First-principles data

LDA predicts that Br6LiNaSn2 [R3, no. 146] has a hole mass (harmonic mean over directions) of 0.812 m_e.
LDA gives Pb7S5SeTe [R3m] a volume of 25.8 Å³ per atom.
MACE-MPA-0 (machine-learned potential) gives BrINa4O [I4mm, no. 107] a lowest optical phonon at the zone centre (negative if imaginary) of 54.87 cm⁻¹.
PET-MAD-S 1.6 (machine-learned potential) predicts that CSi7 [Pmm2, no. 25] (-1.6% [100] uniaxial strain) has a volume of 17.1 Å³ per atom.
r²SCAN+D3(BJ) gives Ta3Nb4 [I4/mmm] a volume of 17.8 Å³ per atom.
AM05 predicts that Al3Pd2Sr [P6/mmm, no. 191] has a density of states within about 0.2 eV of the Fermi level of 0.599 states/eV per atom.
PBEsol predicts that In3GaN4 [R3m] has a theoretical band gap of 0.00 eV.
GAM gives Sn4Se3Te [R-3m] a lowest optical phonon at the zone centre (negative if imaginary) of -81.63 cm⁻¹.